DFT results

According to r²SCAN, La2PtGe [Amm2] has a D$_{calc}$ of 8.56 g/cm^3, a cohesion energy of 5.45 eV atom⁻¹ and a density of states at the Fermi level of 0.386 per eV per atom.
According to r²SCAN, Mg$_{3}$O$_{4}$Rb$_{2}$ [Ibam, no. 72] has a D$_{calc}$ of 3.50 g/cm^3, an E$_{compound}$ − E$_{competing}$ phases of 81 meV per atom and a cohesion energy of 4.26 eV atom⁻¹.
At the PBEsol level, O$_{6}$RaSr$_{2}$Te [R3, no. 146] shows a D$_{calc}$ of 6.66 g/cm^3.
At the PBE level, Ba3ZrO5 [P4/mmm] shows a D$_{calc}$ of 5.83 g/cm^3, an E$_{compound}$ − E$_{competing}$ phases of 13 meV per atom and a cohesion energy of 6.00 eV atom⁻¹.
According to r²SCAN+rVV10, NaTaTe$_{2}$ [P6$_{3}$/mmc, no. 194] has a D$_{calc}$ of 7.68 g/cm^3, an E$_{compound}$ − E$_{competing}$ phases of 46 meV per atom and a cohesion energy of 4.25 eV atom⁻¹.
At the r²SCAN level, GeLiMgRu [F$\bar{4}$3m, no. 216] shows a D$_{calc}$ of 6.01 g/cm^3, a cohesion energy of 3.60 eV atom⁻¹ and a density of states at the Fermi level of 0.426 per eV per atom.
At the r²SCAN+rVV10 level, orthorhombic perovskite CaO$_{3}$Ti shows a D$_{calc}$ of 4.08 g/cm^3, an E$_{compound}$ − E$_{competing}$ phases of -41 meV per atom and a cohesion energy of 6.65 eV atom⁻¹. As measured, it has a density of 4 g/cm³.
According to r²SCAN, AgPdSr$_{2}$ [Amm2, no. 38] has a D$_{calc}$ of 5.52 g/cm^3, an E$_{compound}$ − E$_{competing}$ phases of 6 meV per atom, a cohesion energy of 3.10 eV atom⁻¹ and a density of states at the Fermi level of 0.44 per eV per atom.
At the r²SCAN level, Cu$_{2}$LaSn$_{2}$ [P4/nmm, no. 129] shows a D$_{calc}$ of 7.79 g/cm^3, an E$_{compound}$ − E$_{competing}$ phases of -23 meV per atom, a cohesion energy of 4.13 eV atom⁻¹ and a density of states at the Fermi level of 0.39 per eV per atom.
According to r²SCAN, Li3CuO2 [R32] has a D$_{calc}$ of 3.24 g/cm^3 and an E$_{compound}$ − E$_{competing}$ phases of 244 meV per atom.
At the r²SCAN level, Pd$_{2}$TlTm$_{5}$ [I4/mcm, no. 140] shows a D$_{calc}$ of 10.68 g/cm^3, an E$_{compound}$ − E$_{competing}$ phases of 7 meV per atom and a density of states at the Fermi level of 0.97 per eV per atom.
At the r²SCAN level, HeAl8 [Fm-3m] (no spin) shows a D$_{calc}$ of 2.61 g/cm^3, a cohesion energy of 2.78 eV atom⁻¹ and a density of states at the Fermi level of 0.321 per eV per atom.
At the r²SCAN+rVV10 level, Tl3TaS4 [I-43m] shows a D$_{calc}$ of 6.84 g/cm^3 and a cohesion energy of 4.25 eV atom⁻¹.
According to r²SCAN, InAlO3 [P63/mmc] has a D$_{calc}$ of 5.80 g/cm^3, an E$_{compound}$ − E$_{competing}$ phases of 32 meV per atom and a cohesion energy of 5.45 eV atom⁻¹.
According to r²SCAN, Al$_{2}$B$_{3}$Ga [P$\bar{3}$m1, no. 164] has a D$_{calc}$ of 4.04 g/cm^3, an E$_{compound}$ − E$_{competing}$ phases of 61 meV per atom, a cohesion energy of 4.75 eV atom⁻¹ and a density of states at the Fermi level of 0.21 per eV per atom.
At the r²SCAN+rVV10 level, cotunnite (Cl$_{2}$Pb) [Pnma, no. 62] shows a D$_{calc}$ of 5.97 g/cm^3, an E$_{compound}$ − E$_{competing}$ phases of -754 meV per atom and a cohesion energy of 3.37 eV atom⁻¹. Measurements on it find a density of 5.88 g/cm³ (cotunnite, calculated from X-ray cell) and a cohesive energy of 2.74 eV per atom (heats of formation).